DFT results

At the PET-MAD-S 1.6 (machine-learned potential) level, orthorhombic Y₂ScGaN₄ (Pmmm) shows a lowest zone-centre optic mode frequency (negative when imaginary) of -177.6 cm-1. At the DFT (r2SCAN) level, tetragonal ScNb₂Al₄ (I4/mmm) shows a cell volume per atom of 18 Å^3/atom.